We ran PBEsol on the (110) facet of Ti2VIr3 (space group P4/mmm) (8.0 Å film) and found that its surface energy is 2.77 J/m2.
When the (110) facet of CaAuAgIn (space group F-43m) (4.9 Å film) is calculated with optB88-vdW (remark: doubtful: it includes the strain energy of another functional's geometry), the surface energy is 0.80 J/m2.
We ran r²SCAN on the (110) facet of Nb2VMo (space group F-43m) (6.7 Å film) and found that its surface energy is 2.51 J/m2.
When the (100) facet of ScRu2Ga2 (space group P4/mbm) (10.6 Å film) is calculated with HSE06 (remark: doubtful: it includes the strain energy of another functional's geometry), the surface energy is 2.18 J/m2.
When the (010) surface of La2WN4 (space group Fddd) (5.3 Å film) is calculated with PBEsol, the surface energy is 1.17 J/m2.
We ran r2SCAN+SOC on the (010) surface of Cd2ZnSeTe2 (space group Cmc21) (7.6 Å film) (remark: doubtful: it includes the strain energy of another functional's geometry) and found that its surface energy is 0.26 J/m2.
We ran PET-OMat-S (machine-learned potential) on the (11-20) facet of LaYNi4Sn2 (space group P-6m2) (8.7 Å film) and found that its surface energy is 1.18 J/m2.
When the (101) surface of Ag3Te2 (space group P-421m) (8.3 Å film) is calculated with HSE03 (remark: doubtful: it includes the strain energy of another functional's geometry), the surface energy is 0.18 J/m2.
When the (110) facet of TiIrPdCu (space group F-43m) (4.3 Å film) is calculated with PBEsol, the surface energy is 2.08 J/m2.
When the (010) facet of Ag2AuGaF6 (space group C2/m) (8.5 Å film) is calculated with r2SCAN+D3(BJ)-ATM (remark: doubtful: it includes the strain energy of another functional's geometry), the surface energy is 0.37 J/m2.
When the (110) facet of Sc4HfNi5 (space group P4/mmm) (8.8 Å film) is calculated with MACE-MPA-0 (machine-learned potential), the surface energy is 1.15 J/m2.
We ran HSE06 on the (110) surface of Fe3Ni8 (space group C2/m) (9.5 Å film) (remark: doubtful: it includes the strain energy of another functional's geometry) and found that its surface energy is 2.30 J/m2.